Simulation summary

r2SCAN gives an O vacancy with added Cl near the interface of Si4O5N2 on Si(001) (0.3 Å into the amorphous Si4O5N2 from interface 1) (remark: one site in one model; not checked against measurements) a binding energy relative to an isolated Cl atom with the Fermi level at the Si valence band maximum (positive = bound) of 2.22 eV. r2SCAN gives an O vacancy with added Cl near the interface of SiO2 on the polar faces of GaN (0.7 Å deep in a-SiO2 on Ga-face GaN (0001), interface 1) (remark: one site in one model; not checked against measurements) an Eb(Cl) at constant q = +1 (vs. free Cl atom, Eb > 0 means bound) of 4.63 eV, an Eb(Cl) at constant q = 0 (vs. free Cl atom, Eb > 0 means bound) of 3.24 eV, an Eb vs. free Cl atom (EF = EV of GaN, positive when bound) of 3.26 eV and an E_bind(Cl) (isolated-atom reference, exothermic positive, EF at midgap of GaN) of 4.43 eV.